Calculated properties

* SrYPt4Si4 [P4mm]: r2SCAN absorptive part of the interband relative permittivity at 0.5 eV 49, absorptive part of the interband relative permittivity at 0.75 eV 50, absorptive part of the interband relative permittivity at 1 eV 39, absorptive part of the interband relative permittivity at 1.25 eV 27, absorptive part of the interband relative permittivity at 1.5 eV 16, absorptive part of the interband relative permittivity at 2 eV 9.7
* VFe4Pd [F-43m]: r2SCAN absorptive part of the interband relative permittivity at 0.5 eV 44, absorptive part of the interband relative permittivity at 0.75 eV 65, absorptive part of the interband relative permittivity at 1 eV 67, absorptive part of the interband relative permittivity at 1.25 eV 46, absorptive part of the interband relative permittivity at 1.5 eV 33, absorptive part of the interband relative permittivity at 2 eV 25
* HoCr2Si2 [I4/mmm]: r2SCAN absorptive part of the interband relative permittivity at 0.5 eV 8.1, absorptive part of the interband relative permittivity at 0.75 eV 27, absorptive part of the interband relative permittivity at 1 eV 24, absorptive part of the interband relative permittivity at 1.25 eV 18, absorptive part of the interband relative permittivity at 1.5 eV 12, absorptive part of the interband relative permittivity at 2 eV 29
* BaPdAuIn2 [P4/nmm]: r2SCAN absorptive part of the interband relative permittivity at 3 eV 5.6, absorptive part of the interband relative permittivity at 5 eV 5.1
* LaPt3Sn [P4mm]: r2SCAN absorptive part of the interband relative permittivity at 3 eV 14, absorptive part of the interband relative permittivity at 5 eV 7.7
* Y6Rh5Zn [Immm]: r2SCAN absorptive part of the interband relative permittivity at 0.5 eV 81, absorptive part of the interband relative permittivity at 0.75 eV 47, absorptive part of the interband relative permittivity at 1 eV 29, absorptive part of the interband relative permittivity at 1.25 eV 21, absorptive part of the interband relative permittivity at 1.5 eV 14, absorptive part of the interband relative permittivity at 2 eV 8.3
* MnB [I4_1/amd]: r2SCAN absorptive part of the interband relative permittivity at 3 eV 13, absorptive part of the interband relative permittivity at 5 eV 9.9
* Pt6Cu5P [C2/m]: r2SCAN absorptive part of the interband relative permittivity at 0.5 eV 54, absorptive part of the interband relative permittivity at 0.75 eV 38, absorptive part of the interband relative permittivity at 1 eV 31, absorptive part of the interband relative permittivity at 1.25 eV 27, absorptive part of the interband relative permittivity at 1.5 eV 25, absorptive part of the interband relative permittivity at 2 eV 23